Crystal & Symmetry & Case & Theory & Remark & Result \\
\hline
BaNi3 & #194 & substitutional La on the Ba site, 1 of 8 replaced & r2SCAN meta-GGA & - & ΔE_sub -0.76 eV \\
Ca6Mg5Al (001) & #71 & 8.2 Å thick layer & MVS & - & vacuum work function 3.27 eV \\
Sr2SnO4 (110) & #64 & 7.8 Å thick layer & r2SCAN+D3(BJ) & - & surface energy per unit area 1.44 J/m^2 \\
PtCoNi2Ge4 & #6 & - & DFT (PBEsol) & - & atomic volume 13.8 Å³/atom \\
FeRh2Ge (100) & #139 & 5.9 Å thick layer & DFT (PBEsol) & - & surface energy per unit area 2.08 J/m^2 \\
MnCoAlB2 & #38 & - & DFT (PBEsol) & - & lowest q = 0 optical phonon frequency ν_opt (minus sign if imaginary) 187.2 cm⁻¹ \\
TaPt2S2Se4 & Cm & sheet, 2 layers & r2SCAN+rVV10 & - & calculated energy gap 0.00 eV \\
LaScNiP2 & P63mc & (10-10) surface, 10.4 Å film & HSE06 hybrid DFT & - & calculated energy gap 0.00 eV \\
CoCuPt2NiAl5 & Amm2 & - & DFT-LDA & - & D(E) averaged from about 0.4 eV below to about 0.4 eV above E_F 0.420 states/eV per atom; maximum site-projected spin moment 0.094 μB \\
SrCu & R-3m & (11-20) surface, 6.4 Å film & HSE06 hybrid DFT & doubtful: it includes the strain energy of another functional's geometry & surface energy per unit area 0.59 J/m^2 \\
TiRhCoSn & F-43m & - & PET-OMat-S (machine-learned potential) & not the ground state & enthalpy of formation -0.51 eV atom⁻¹ \\
SrPdIn & P-62m & - & r2SCAN+D3(BJ)-ATM & - & enthalpy of formation -0.70 eV atom⁻¹ \\
W2Co2Cu3Ni & #69 & - & DFT (PBEsol) & - & D(E) averaged from about 0.4 eV below to about 0.4 eV above E_F 1.262 states/eV per atom; Hill-averaged shear modulus G_H 30.93 GPa; polycrystalline Young's modulus (Hill) 89.01 GPa; highest Γ-point phonon frequency of the simulation cell 267.3 cm⁻¹; Poisson's ratio (Hill) 0.439; speed of sound (longitudinal, polycrystalline) 4.722 km/s \\
Ca2Ag & #140 & neutral Ag vacancy defect, 24 atoms per supercell & r2SCAN meta-GGA & - & D(E) averaged from about 0.4 eV below to about 0.4 eV above E_F 0.756 states/eV per atom \\
YTe2 (100) & #129 & 19.7 Å thick layer & HSE06 hybrid DFT & - & calculated energy gap 0.00 eV \\
K2CdTiO4 & #82 & - & PBEsol+U & - & calculated max. energy gap near E_F 2.912 eV; calculated HOMO-LUMO gap 2.912 eV \\
La2PdO2 & I4/mmm & (100) surface, 3.9 Å film & DFT (PBEsol) & - & ionization energy 3.75 eV \\
Cu3VS3Te & #160 & substitutional As on the Te site, 1 of 4 replaced & HSE06 hybrid DFT & doubtful: it includes the strain energy of another functional's geometry & ΔE_sub 1.46 eV \\
MgTl2SiTeSe3 & #8 & - & AM05 & - & harmonic average of the effective mass of holes over crystal directions 0.491 m_0; ΔH_mix relative to MgTl2SiTe4 (I-42m) and MgTl2SiSe4 (I-42m) 4.666 meV atom⁻¹ \\
ordered GaP0.75Sb0.25 & #121 & - & DFT (PBEsol) & - & enthalpy of formation -0.30 eV atom⁻¹ \\
Ag2Cu & C2/m & Pd substituting for Ag (site 3 of 3), 1 in 24 & DFT (PBEsol) & - & D(E) averaged from about 0.4 eV below to about 0.4 eV above E_F 0.297 states/eV per atom \\
CsHS2O7 (001) & #2 & 8.6 Å thick layer & HISS+SOC & - & electron affinity χ 1.09 eV \\
ZrTi2WN2 & #38 & - & PBEsol+DMFT & - & largest screened d-shell local moment in the paramagnetic phase 0.079 μB; largest unscreened (instantaneous) d-shell local moment 1.526 μB; mass enhancement m*/m 1.074 \\
WVS2Se2 & P1 & neutral Se vacancy (site 2 of 4), 24-atom cell, from the pure elements & r2SCAN+D3(BJ) & - & E_f 2.74 eV \\